In experiments on HfB2 (P6/mmm), the formation enthalpy is -80 kcal/mol (298 K). Within r2SCAN meta-GGA, AlB2-type HfB2 (P6/mmm, No. 191) is found to have a formation enthalpy of -1.07 eV atom⁻¹.

A neutral vacant cobalt site in TiCoAl2 (P4/mmm, No. 123) (32-atom cell, from the pure elements) was studied in DFT (PBEsol), where its E_form equals 1.05 eV.

Within r2SCAN+rVV10, the (100) face of ScNbSi (P4/nmm, No. 129) (3.8 Å film) is found to have an electronic density of states near the Fermi level (within about 0.2 eV) of 1.037 states/eV per atom.

Within DFT (PBEsol), the (001) surface of Ta3Al (Cmcm) (7.0 Å film) is found to have an E_surf of 2.54 J/m².

A neutral vacant iridium site (site 1 of 2) in Ti3Nb3Ir2 (Pmm2, No. 25) (32-atom cell, from the pure elements) was studied in BEEF-vdW (remark: doubtful: it includes the strain energy of another functional's geometry), where its E_form equals 5.15 eV.

Within SevenNet-0 (machine-learned potential), BaAl4SeS6 (Pm) (close pair) is found to have a defect pairing energy (negative when pairing is favourable) of 0.000 eV.

Within r2SCAN meta-GGA, a neutral vacant titanium site (next to 6 Rh and 8 Ti) in Ti2Rh (Cmcm, No. 63) (36-atom cell) is found to have an average nearest-neighbor outward relaxation at the defect site of -0.013 angstrom and a displacement d_max of the most displaced host atom of 0.117 angstrom.

Within HSE06 hybrid DFT, a zinc-on-copper substitution in ordered CuGa0.5Al0.5Te2 (I-42m, No. 121) (1 in 8) (remark: doubtful: it includes the strain energy of another functional's geometry) is found to have a ΔE_sub of 0.54 eV.

A tungsten-on-tantalum substitution (14-fold site) in Ta2Se (P4/nmm, No. 129) (1 in 16) was studied in rev-vdW-DF2, where its ΔE_sub equals 0.41 eV.

Within DSH, MgC5P2H16O9Cl2 (P-1, No. 2) is found to have a computed largest energy gap near the Fermi level of 8.946 eV and a computed electronic gap between occupied and empty levels of 8.946 eV.

A nanosheet of ordered In0.5Ga0.5S0.25Se0.75 (Pm, No. 6) (1 layer) was studied in r2SCAN+D3(BJ), where its formation enthalpy equals -0.63 eV atom⁻¹.

Within vdW-DF, the (111) surface of Pd6BBi2 (Fm-3m) (4.8 Å film) is found to have a vacuum work function of 4.40 eV.

The (100) face of CuAsSe (Pnma, No. 62) (11.6 Å film) was studied in r2SCAN meta-GGA, where its E_surf equals 0.38 J/m².

Ni2AuSn (I4/mmm, No. 139) was studied in PET-OMat-S (machine-learned potential), where its GH equals 35.12 GPa, its isotropic Young's modulus in the Voigt–Reuss–Hill (VRH) scheme equals 97.48 GPa, its elastic tensor component C11 equals 162.9 GPa, its elastic tensor component C12 equals 135.4 GPa, its elastic tensor component C13 equals 135.9 GPa and its elastic tensor component C33 equals 161.6 GPa.

Within PET-OMat-S (machine-learned potential), HfZr5N6 (P-62m, No. 189) is found to have a formation enthalpy of -1.55 eV atom⁻¹.

Within BEEF-vdW, the (001) face of B19 VPt (14.2 Å film) is found to have an electronic density of states near the Fermi level (within about 0.2 eV) of 1.210 states/eV per atom.

A neutral Zn vacancy (next to 4 S) in Cd2Zn2S3Se (P2) (32-atom cell) was studied in DFT-LDA, where its computed largest energy gap near the Fermi level equals 1.346 eV and its computed electronic gap between occupied and empty levels equals 0.000 eV.

Within DFT (PBEsol), TaAsO5 (P4/n, No. 85) is found to have a formation enthalpy of -2.06 eV atom⁻¹.

A silver-on-rhodium substitution (11-fold site) in ScRh6P4 (P-6, No. 174) (1 in 18) was studied in HSE06 hybrid DFT, where its electronic density of states near the Fermi level (within about 0.4 eV) equals 0.300 states/eV per atom.

A neutral vacant aluminum site (site 2 of 2) in ordered Sc0.4In0.2Al0.4N (Imm2, No. 44) (50-atom cell) was studied in DFT (PBEsol) (remark: doubtful: the moment doesn't fit the electron count, so bands are partly filled on this k-mesh), where its total magnetic moment per cell equals 1.255 μ_B and its highest spin magnetic moment among all atomic sites equals 0.188 μ_B.

Within r2SCAN meta-GGA, the (11-20) surface of Hf2ZrN2 (R3m) (11.2 Å film) is found to have an electronic density of states near the Fermi level (within about 0.2 eV) of 0.528 states/eV per atom.

Within DFT (PBEsol), a gallium-on-tin substitution in La3Pd2NiSn3 (P31m, No. 157) (1 in 9) is found to have a ΔE_sub of 0.36 eV.

Within DFT (PBEsol), Pt substituting for Nb in AlB2-type NbB2 (P6/mmm) (1 in 8) is found to have a ΔE_sub of 4.13 eV.

A fluorine-on-oxygen substitution (site 3 of 5) in ZnMoO4 (C2/m, No. 12) (1 in 16) was studied in DD-PBE0, where its computed electronic gap between occupied and empty levels equals 2.940 eV, its total magnetic moment per cell equals 1 μ_B and its highest spin magnetic moment among all atomic sites equals 0.469 μ_B.